Simulation summary

HSE06+D3 predicts that Zr2TiS3H3Br3 in Cm has a mean distance from Zr to its 3 nearest neighbours of 2.040 Å and a mean distance from Ti to its 3 nearest neighbours of 1.923 Å.

r2SCAN gives ordered Hf$_{1.75}$Zr$_{0.25}$O in #8 a mean distance from Zr to its 3 nearest neighbours of 2.291 Å and a mean distance from Hf to its 3 nearest neighbours of 2.269 Å.